* tetragonal SrTiO3, vanadium atom occupying a Ti lattice site, charge 0, spin 1/2, about C1 symmetry, nucleus: O with 1 Ti at 1.89 Å, 1 V at 1.99 Å and 2 Sr at 2.68 to 2.74 Å, 1.99 Å from the atom with the most spin, mean of 2 alike: r²SCAN on HSE06 geometries (remark: some of the distortion may be the host's own; in a test radical the isotropic part was over 25% off the all-electron value) ¹⁷O hyperfine coupling (Axx + Ayy + Azz)/3 0.66 MHz, anisotropic ¹⁷O hyperfine coupling constant b (A∥ = a + 2b) -2.11 MHz
* α-Al2O3 (No. 167), complex formed by a La atom occupying an Al lattice site and a La atom occupying an Al lattice site, charge -1, spin 1/2, about C1 symmetry, nucleus: O with 4 Al at 1.87 to 2.04 Å, 3.04 Å from the atom with the most spin: PBEsol on HSE06 geometries ¹⁷O hyperfine coupling (Axx + Ayy + Azz)/3 -35.1 MHz, anisotropic ¹⁷O hyperfine coupling constant b (A∥ = a + 2b) -0.53 MHz, ¹⁷O NQCC 1.75 MHz, local spin population from Voronoi analysis 0.016 electrons
* rutile TiO2 (No. 136), Rh atom occupying a Ti lattice site, charge 0, spin 1/2, about C2h symmetry, nucleus: O with 3 Ti at 1.94 to 1.98 Å, 4.08 Å from the atom with the most spin, mean of 4 alike, the higher in isotropic coupling's size of 2 such: DD-PBE0 on HSE06 geometries ¹⁷O hyperfine coupling (Axx + Ayy + Azz)/3 -0.64 MHz, anisotropic ¹⁷O hyperfine coupling constant b (A∥ = a + 2b) -0.85 MHz, ¹⁷O NQCC 1.45 MHz, local spin population from Voronoi analysis 0.004 electrons
* m-HfO2, complex formed by an Y atom occupying a Hf lattice site and a Ta atom occupying a Hf lattice site, charge +1, spin 1/2, about C1 symmetry, nucleus: O with 2 Hf at 2.14 to 2.15 Å and 1 Y at 2.37 Å, with the most spin: DD-PBE0 on HSE06 geometries ¹⁷O hyperfine coupling (Axx + Ayy + Azz)/3 -41.5 MHz, anisotropic ¹⁷O hyperfine coupling constant b (A∥ = a + 2b) -116 MHz, ¹⁷O NQCC -13.9 MHz, local spin population from Voronoi analysis 0.775 electrons
* cubic Y2O3 (No. 206), complex formed by a Hf atom occupying an Y lattice site and a Ge atom occupying an Y lattice site, charge -1, spin 1/2, on the Y site with 6 O at a mean 2.28 Å and the Y site with 6 O at a mean 2.28 Å, about C1 symmetry, nucleus: O with 3 Y at 2.18 to 2.24 Å, 2.95 Å from the atom with the most spin: r²SCAN on HSE06 geometries (remark: in a test radical the isotropic part was over 25% off the all-electron value) ¹⁷O hyperfine coupling (Axx + Ayy + Azz)/3 -11.0 MHz, anisotropic ¹⁷O hyperfine coupling constant b (A∥ = a + 2b) -2.98 MHz
* β-Ga2O3, Li atom occupying a Ga lattice site, charge -1, spin 1/2, on the Ga site with 4 O at a mean 1.84 Å, about Cs symmetry, nucleus: O with 2 Ga at 2.01 Å and 1 Li at 2.03 Å, with the most spin: HSE06 ¹⁷O hyperfine coupling (Axx + Ayy + Azz)/3 -47.5 MHz, anisotropic ¹⁷O hyperfine coupling constant b (A∥ = a + 2b) -134 MHz, ¹⁷O NQCC -14.6 MHz, asymmetry parameter of the electric-field-gradient (EFG) tensor 0.24, local spin population from Voronoi analysis 0.915 electrons, atomic s spin population ρs (PAW sphere) 0.013 electrons
* Mg1 O1, complex formed by the O vacancy and a N atom occupying an O lattice site, charge +2, spin 1/2, about C2 symmetry, nucleus: O with 6 Mg at 2.06 to 2.18 Å, 2.89 Å from the atom with the most spin, mean of 2 alike: PBEsol on HSE06 geometries ¹⁷O hyperfine coupling (Axx + Ayy + Azz)/3 -2.69 MHz, anisotropic ¹⁷O hyperfine coupling constant b (A∥ = a + 2b) -6.13 MHz, ¹⁷O NQCC -0.64 MHz, local spin population from Voronoi analysis 0.036 electrons
* rutile GeO2 (P42/mnm), Ir on Ge's site, charge +1, spin 1, about D2h symmetry, nucleus: O with 2 Ge at 1.89 to 1.95 Å and 1 Ir at 1.93 Å, 1.93 Å from the atom with the most spin, mean of 4 alike: HSE06 ¹⁷O hyperfine coupling (Axx + Ayy + Azz)/3 -6.90 MHz, anisotropic ¹⁷O hyperfine coupling constant b (A∥ = a + 2b) -11.7 MHz, ¹⁷O NQCC 6.00 MHz, asymmetry parameter of the electric-field-gradient (EFG) tensor 0.32, local spin population from Voronoi analysis 0.129 electrons, atomic s spin population ρs (PAW sphere) 0.002 electrons